Simulation summary

KLiHgF6 (potassium lithium mercury fluoride) in P312, No. 149, (11-20)-oriented surface, slab thickness = 5.4 Å by r2SCAN+SOC -> computed energy gap 0.79 eV
Ta2Ge (tantalum germanide) in I4/mcm, No. 140, (101)-oriented surface, slab thickness = 8.0 Å by HISS -> computed energy gap 0.00 eV; vs measured: bulk Ta2Ge (phase not stated): band gap = 0 eV (a metal, no gap)
CuSbSTe in C2/m, No. 12 by HSE06+D3(BJ) -> computed energy gap 0.82 eV
BaLaAl2Ge2 (barium lanthanum aluminum germanide) in P-3m1, No. 164, (11-20)-oriented surface, slab thickness = 4.3 Å by r2SCAN+SOC -> computed energy gap 0.00 eV
BaAg2SnTe3Se in P1, No. 1 by PBEsol -> computed energy gap 0.18 eV
Sn5SiGe4 in Cm, No. 8 by r2SCAN -> computed energy gap 0.00 eV
GaAl4P4As in Cm, No. 8 by WC -> computed energy gap 1.35 eV
Ru2Si (ruthenium silicide) in Pnma, No. 62 by HSE06 -> computed energy gap 0.00 eV